Calculated properties

## Hf<sub>3</sub>SeS<sub>5</sub>, sheet
GGA-PBEsol results
remark: doubtful: the cell and its end members may not have kept one structure
energy of mixing from HfSe2 and HfS2 as such sheets: -0.242 meV/atom